1. bare Ru(0001), methoxo(methyl)bis(methylcyclopentadienyl)hafnium adsorbed on a full inhibitor layer of (dimethylamino)trimethylsilane (bound by SiMe3(NMe2) → SiC5H14N* + ½ H2; 1.9 per nm²), less one molecule per cell,, 1.57 nm² cell: r2SCAN+rVV10 shortest carbon–ruthenium distance, from the molecule to the surface 2.22 Å, precursor Hf height above the top non-hydrogen atom of the undisturbed layer -0.1 Å, net QTAIM (Bader) charge of the adsorbed species -0.19 e